β-HfNI
functional: r²SCAN+rVV10
B/G: 1.94
vl: 3.27 km s⁻¹
S-wave velocity VS: 1.81 km s⁻¹
mean sound velocity vm: 2.02 km s⁻¹
θD: 219 K
κph,min: 0.51 W/mK

RbCeTiS4 (P21/m)
functional: r²SCAN+rVV10
m*h,b: 37 mₑ

PaSe2BrCl (P-1)
functional: r²SCAN+rVV10
opposite-spin valence band edge below the VBM: 1.53 eV
energy separation between the spin-up and spin-down conduction band minima: 0.37 eV

ScPtGaSi (Cmc21)
functional: r2SCAN
interband contribution to ε2 at 0.5 eV: 22
interband contribution to ε2 at 0.75 eV: 20
interband contribution to ε2 at 1 eV: 20
interband contribution to ε2 at 1.25 eV: 24
interband contribution to ε2 at 1.5 eV: 28
interband contribution to ε2 at 2 eV: 23